| Compound | Space group | Functional | Surface energy γ [J m-2] |
|---|---|---|---|
| Sc2Tc3Ru(20-23) | P63/mmc | r²SCAN | 2.51 |
| ordered Mg0.5Cd0.5Ag3(331) | Fm-3m | r²SCAN | 1.02 |
| RbPbAt3(02-21) | R3c | r2SCAN+rVV10 | 0.20 |
| Sn2AsTe(21-34) | R-3m | r2SCAN+rVV10 | 0.47 |